Calculated properties

## ordered Al₂CS₀.₅Se₀.₅ (space group No. 82), Cl_Se defect, site fraction 1/8
DFT-LDA results
remark: doubtful: it includes the strain energy of another functional's geometry
substitution energy: 0.32 eV

## Ir₃Si (space group No. 140), Rh_Ir defect (13-fold site), site fraction 1/24
HSE06 hybrid DFT results
remark: doubtful: it includes the strain energy of another functional's geometry
substitution energy: -0.15 eV

## Sn₃Te₄ (space group No. 166), Bi_Sn defect (site 2 of 2), site fraction 1/12
BEEF-vdW results
remark: doubtful: it includes the strain energy of another functional's geometry
substitution energy: -0.01 eV

## ordered W₀.₂₅Mo₀.₇₅S₀.₇₅Se₁.₂₅ (space group No. 6), P_S defect (site 1 of 3), site fraction 1/6
rVV10 results
substitution energy: 1.63 eV

## Nb3VGa2C2 (space group P3m1), Al substituting for Ga (next to 6 Ga, 3 Nb and 3 V), 1 in 8
MACE-MPA-0 (machine-learned potential) results
substitution energy: 0.00 eV

## Nb3Se4 (space group P63/m), Br substituting for Se (6-fold site), 1 in 24
SOGGA11 results
remark: doubtful: it includes the strain energy of another functional's geometry
substitution energy: 1.52 eV

## PtNiAl₃ (space group No. 156), Fe_Pt defect, site fraction 1/6
PET-OMat-S (machine-learned potential) results
substitution energy: 1.95 eV

## M-type lutetium orthotantalate (space group No. 15), Hf_Lu defect, site fraction 1/4
PET-OMat-S (machine-learned potential) results
substitution energy: 1.58 eV